First-principles data

When an O atom (bonded to 2 In and 1 Zn; 3.68 Å from the defect) at interstitial H (charge +1; as a hydroxyl; nearest metals Zn at 2.4 Å, Zn at 2.5 Å, In at 2.6 Å, In at 2.7 Å and In at 2.9 Å) in amorphous In-Zn oxide (In:Zn = 2:1) is calculated with r²SCAN (remark: not checked against measurements; a learned potential made the glass; without the cell's charged background, about 0.2 eV higher per unit of positive charge; with the core hole its sign may differ), the initial-state O 1s binding-energy shift (relative to its element's mean in the defect-free film) is 0.44 eV and the initial-state O 1s binding-energy shift (relative to the same atom without the defect) is 0.28 eV.
When an O atom (bonded to 2 In and 2 Zn; 2.84 Å from the defect) at an O vacancy (charge +2; the missing O was bonded to 3 In and 1 Zn; nearest metals Zn at 2.1 Å, In at 2.2 Å, In at 2.5 Å, In at 2.7 Å and Zn at 3.4 Å) in amorphous In-Zn oxide (In:Zn = 1:1) is calculated with r²SCAN (remark: not checked against measurements; a learned potential made the glass; without the cell's charged background, about 0.2 eV higher per unit of positive charge; with the core hole its sign may differ), the initial-state O 1s binding-energy shift (relative to its element's mean in the defect-free film) is 0.27 eV and the initial-state O 1s binding-energy shift (relative to the same atom without the defect) is 0.14 eV.
We ran r²SCAN on an O atom (bonded to 1 In, 1 Ga and 2 Zn; 3.32 Å from the defect) at an O vacancy (charge 0; the missing O was bonded to 3 In and 1 Ga; nearest metals Ga at 1.4 Å, In at 1.9 Å, In at 2.2 Å, In at 2.6 Å and Ga at 3.4 Å) in am-InGaZnO4 (remark: not checked against measurements; a learned potential made the glass; with the core hole its sign may differ) and found that its initial-state O 1s binding-energy shift (relative to its element's mean in the defect-free film) is 0.17 eV and its initial-state O 1s binding-energy shift (relative to the same atom without the defect) is 0.14 eV.
We ran r²SCAN on an O atom (bonded to 4 In; 2.92 Å from the defect) at interstitial H (charge +1; as a hydroxyl; nearest metals Zn at 2.4 Å, In at 2.6 Å, Ga at 2.6 Å, In at 2.8 Å and In at 3.1 Å) in amorphous In-Ga-Zn oxide (In:Ga:Zn = 5:1:3) (remark: not checked against measurements; a learned potential made the glass; without the cell's charged background, about 0.2 eV higher per unit of positive charge; with the core hole its sign may differ) and found that its initial-state O 1s binding-energy shift (relative to its element's mean in the defect-free film) is 0.37 eV and its initial-state O 1s binding-energy shift (relative to the same atom without the defect) is 0.12 eV.
When an O atom (of a hydroxyl; neighbours Zn at 1.95 Å (which has 5 O), Ga at 1.96 Å (5 O); H at 0.969 Å; 0.97 Å from the defect) at interstitial H (charge -1; as a hydroxyl; nearest metals Zn at 2.4 Å, Ga at 2.4 Å, Ga at 2.9 Å, Ga at 3.1 Å and Ga at 3.6 Å) in non-crystalline Ga-Zn oxide of metal composition Ga:Zn = 5:1 is calculated with r²SCAN (remark: not checked against measurements; a learned potential made the glass; metals trap two of the electrons, and in HSE06 such forms are almost never as stable as charge +1; includes a lasting rearrangement of the glass; without the cell's charged background, about 0.2 eV higher per unit of positive charge; with the core hole its sign may differ), the initial-state O 1s binding-energy shift (relative to its element's mean in the defect-free film) is -0.21 eV and the initial-state O 1s binding-energy shift (relative to the same atom without the defect) is 0.73 eV.
We ran r²SCAN on an O atom (bonded to 2 Ga and 1 Zn; 2.74 Å from the defect) at interstitial H (charge -1; as H on metal; nearest metals Ga at 1.6 Å, Ga at 2.1 Å, Ga at 2.9 Å, Zn at 3.1 Å and Zn at 3.2 Å) in amorphous Ga-Zn oxide (Ga:Zn = 2:1) (remark: not checked against measurements; a learned potential made the glass; usually not the lowest form at this charge; includes a lasting rearrangement of the glass; without the cell's charged background, about 0.2 eV higher per unit of positive charge; with the core hole its sign may differ) and found that its initial-state O 1s binding-energy shift (relative to its element's mean in the defect-free film) is -0.21 eV and its initial-state O 1s binding-energy shift (relative to the same atom without the defect) is -0.21 eV.
When an O atom (bonded to 1 Ga and 2 Zn; 2.80 Å from the defect) at an O vacancy (charge +2; the missing O was bonded to 2 In, 1 Ga and 1 Zn; nearest metals Ga at 2.1 Å, Zn at 2.4 Å, In at 2.4 Å, In at 2.6 Å and Ga at 3.2 Å) in a-InGaZnO (In:Ga:Zn = 2:1:2) is calculated with r²SCAN (remark: not checked against measurements; a learned potential made the glass; without the cell's charged background, about 0.2 eV higher per unit of positive charge; with the core hole its sign may differ), the initial-state O 1s binding-energy shift (relative to its element's mean in the defect-free film) is -0.24 eV and the initial-state O 1s binding-energy shift (relative to the same atom without the defect) is 0.14 eV.
We ran r²SCAN on an O atom (bonded to 1 In and 3 Zn; 3.07 Å from the defect) at an O vacancy (charge 0; the missing O was bonded to 4 Zn; nearest metals Zn at 1.5 Å, Zn at 1.9 Å, Zn at 2.2 Å, Zn at 2.3 Å and Zn at 3.3 Å) in amorphous In-Zn oxide (In:Zn = 1:3) (remark: not checked against measurements; a learned potential made the glass; includes a lasting rearrangement of the glass; with the core hole its sign may differ) and found that its initial-state O 1s binding-energy shift (relative to its element's mean in the defect-free film) is 0.23 eV and its initial-state O 1s binding-energy shift (relative to the same atom without the defect) is -0.04 eV.
When an O atom (bonded to 3 In; 3.41 Å from the defect) at an O vacancy (charge +2; the missing O was bonded to 3 In and 1 Ga; nearest metals Ga at 1.9 Å, In at 2.3 Å, In at 2.5 Å, In at 2.5 Å and In at 3.4 Å) in non-crystalline In-Ga oxide of metal composition In:Ga = 3:1 is calculated with r²SCAN (remark: not checked against measurements; a learned potential made the glass; includes a lasting rearrangement of the glass; without the cell's charged background, about 0.2 eV higher per unit of positive charge; with the core hole its sign may differ), the initial-state O 1s binding-energy shift (relative to its element's mean in the defect-free film) is -0.01 eV and the initial-state O 1s binding-energy shift (relative to the same atom without the defect) is 0.34 eV.
When an O atom (bonded to 1 In, 1 Ga and 1 Zn; 2.94 Å from the defect) at an O vacancy holding one H (charge -1; as H on metal; the missing O was bonded to 3 Ga; nearest metals Ga at 1.4 Å, In at 2.1 Å, Zn at 2.4 Å, Ga at 3.3 Å and Ga at 3.4 Å) in a-InGaZnO (In:Ga:Zn = 1:3:2) is calculated with r²SCAN (remark: not checked against measurements; a learned potential made the glass; metals trap two of the electrons, and in HSE06 such forms are almost never as stable as charge +1; without the cell's charged background, about 0.2 eV higher per unit of positive charge; with the core hole its sign may differ), the initial-state O 1s binding-energy shift (relative to its element's mean in the defect-free film) is -0.29 eV and the initial-state O 1s binding-energy shift (relative to the same atom without the defect) is -0.11 eV.
We ran r²SCAN on an O atom (neighbours Ga at 1.89 Å (which has 4 O), Ga at 1.94 Å (4 O), Zn at 2.05 Å (5 O), Ga at 2.26 Å (5 O); 3.7 Å from the defect) at an O vacancy holding one H (charge +1; as H on metal; the missing O was bonded to 2 Ga and 2 Zn; nearest metals Zn at 1.6 Å, Zn at 1.9 Å, Ga at 3.1 Å, Zn at 3.1 Å and Ga at 3.2 Å) in amorphous Ga-Zn oxide (Ga:Zn = 1:1) (remark: not checked against measurements; a learned potential made the glass; includes a lasting rearrangement of the glass; without the cell's charged background, about 0.2 eV higher per unit of positive charge; with the core hole its sign may differ) and found that its initial-state O 1s binding-energy shift (relative to its element's mean in the defect-free film) is 0.47 eV and its initial-state O 1s binding-energy shift (relative to the same atom without the defect) is 0.39 eV.
We ran r²SCAN on an O atom (bonded to 3 In and 1 Zn; 3.91 Å from the defect) at interstitial H (charge -1; as a hydroxyl; nearest metals Ga at 2.3 Å, In at 2.7 Å, In at 2.7 Å, Zn at 3.1 Å and In at 3.2 Å) in a-InGaZnO (In:Ga:Zn = 3:1:2) (remark: not checked against measurements; a learned potential made the glass; metals trap two of the electrons, and in HSE06 such forms are almost never as stable as charge +1; includes a lasting rearrangement of the glass; without the cell's charged background, about 0.2 eV higher per unit of positive charge; with the core hole its sign may differ) and found that its initial-state O 1s binding-energy shift (relative to its element's mean in the defect-free film) is -0.33 eV and its initial-state O 1s binding-energy shift (relative to the same atom without the defect) is -0.28 eV.
We ran r²SCAN on an O atom (bonded to 3 Ga; 3.19 Å from the defect) at an O vacancy holding one H (charge -1; as H on metal; the missing O was bonded to 3 Ga; nearest metals Ga at 1.6 Å, Ga at 1.9 Å, Ga at 2.4 Å, Ga at 3.2 Å and Ga at 3.5 Å) in am-Ga2O3 (remark: not checked against measurements; a learned potential made the glass; metals trap two of the electrons, and in HSE06 such forms are almost never as stable as charge +1; without the cell's charged background, about 0.2 eV higher per unit of positive charge; with the core hole its sign may differ) and found that its initial-state O 1s binding-energy shift (relative to its element's mean in the defect-free film) is -0.33 eV and its initial-state O 1s binding-energy shift (relative to the same atom without the defect) is 0.04 eV.
We ran r²SCAN on an O atom (neighbours Ga at 1.87 Å (which has 4 O), Ga at 1.92 Å (4 O), In at 2.15 Å (6 O)) in amorphous In-Ga-Zn oxide (In:Ga:Zn = 2:1:1) (defect-free, quenched sample 7) (remark: not checked against measurements; a learned potential made the glass) and found that its initial-state O 1s binding-energy shift (relative to its element's mean in the defect-free film) is 0.22 eV.
We ran r²SCAN on an O atom (of a hydroxyl; neighbours In at 2.23 Å (which has 6 O), In at 2.28 Å (6 O), In at 2.38 Å (6 O), In at 2.58 Å (6 O); H at 0.970 Å; 0.97 Å from the defect) at interstitial H (charge +1; as a hydroxyl; nearest metals In at 2.5 Å, In at 2.5 Å, In at 2.6 Å, In at 2.7 Å and In at 2.8 Å) in am-In2O3 (remark: not checked against measurements; a learned potential made the glass; without the cell's charged background, about 0.2 eV higher per unit of positive charge; with the core hole its sign may differ) and found that its initial-state O 1s binding-energy shift (relative to its element's mean in the defect-free film) is 0.84 eV and its initial-state O 1s binding-energy shift (relative to the same atom without the defect) is 1.57 eV.
When an O atom (bonded to 1 In, 2 Ga and 1 Zn; 3.75 Å from the defect) at interstitial H (charge -1; as H on metal; nearest metals Zn at 1.6 Å, Ga at 2.6 Å, Ga at 2.7 Å, Ga at 3.1 Å and Ga at 3.1 Å) in a-InGaZnO (In:Ga:Zn = 2:3:1) is calculated with r²SCAN (remark: not checked against measurements; a learned potential made the glass; usually not the lowest form at this charge; without the cell's charged background, about 0.2 eV higher per unit of positive charge; with the core hole its sign may differ), the initial-state O 1s binding-energy shift (relative to its element's mean in the defect-free film) is -0.11 eV and the initial-state O 1s binding-energy shift (relative to the same atom without the defect) is -0.17 eV.